## PbGaI5 (P4/n, no. 85)
r²SCAN results
maximum eigenvalue of the hole effective-mass tensor: 3.67 m0
hole density-of-states effective mass: 2.37 m0
energy separation to the next band at the valence band maximum: 0.00 eV
smallest energy separation to the next band among states near the valence band maximum: 0.00 eV
limited electron density-of-states effective mass: 1.92 m0

## PdCu2H2 (I-4m2, no. 119)
r²SCAN results
ρ: 8.50 g cm⁻³
formation energy with respect to competing phases: 133 meV atom⁻¹
cohesion energy: 3.25 eV atom⁻¹
DOS(EF): 0.23 per eV per atom

## HgGaF4 (P-1)
r²SCAN results
ρ: 6.23 g cm⁻³
formation energy with respect to competing phases: 17 meV atom⁻¹
cohesion energy: 3.51 eV atom⁻¹

## Cs3SbO3 (P213, no. 198)
r²SCAN results
magnetic moment: 0.0 μB per atom

## ScOI (Pmmn, no. 59)
HSE06, on the structure from r2SCAN+D4, of the electrons alone, at long wavelengths results
index of refraction calculated with HSE06: 2.059
Δn (HSE06): 0.306

## YSiB (P-6m2, no. 187)
PBEsol, fully quasi-harmonic results
full-QHA αV/3 at 300 K (PBEsol): 8.4 ppm/K

## Na2PbTeO6 (R-3)
HSE results
calculated minimum direct band gap: 1.92 eV

## ZrTa2Tc2Os (Cmmm, no. 65)
r²SCAN results
electrical resistivity at 300 K: 5 uOhm cm

## Na3PO4 (R3c, no. 161)
r²SCAN results
E_form: -2.3 eV atom⁻¹
expt.: Na3PO4 (P-421c): formation enthalpy -460 kcal/mol (298 K)

## LiBi(CO3)2 (R-3, no. 148)
HSE06, on the structure from r2SCAN results
electronic contribution to the relative permittivity at the HSE06 level: 3.49

## Ba2HgAs2 (Ibam, no. 72)
HSE results
calculated energy band gap: 0.8 eV

## LiMgCl3 (R-3, no. 148)
r2SCAN+rVV10 results
ρ: 2.32 g cm⁻³
formation energy with respect to competing phases: 9 meV atom⁻¹
cohesion energy: 3.65 eV atom⁻¹